DFT results

* TiNbC2 (space group R-3m): AM05 formation enthalpy -0.80 eV/atom
* NaYS2 (space group R3m): GGA-PBEsol formation enthalpy -1.85 eV/atom
* Bi2S2Se (space group Immm): r²SCAN formation enthalpy -0.37 eV/atom
* CsLi2BiBr6 (space group R-3): PBEsol+D3(BJ) (remark: doubtful: it includes the strain energy of another functional's geometry) formation enthalpy -1.53 eV/atom